DFT results

Al2O3 on As-terminated In0.5Ga0.5As(001), mean line of the regular As atoms inside the In0.5Ga0.5As in a stack by PBEsol on HSE06 geometries (remark: one small model of the interface; the alloy is an ordered stand-in) → standard deviation of the initial-state As 3d core-level shift across atoms 0.08 eV
HfO2 on InAs(001) (In-term.), mean line of the regular As atoms inside the InAs in a stack by PBEsol on HSE06 geometries (remark: one small model of the interface) → standard deviation of the initial-state As 3d core-level shift across atoms 0.04 eV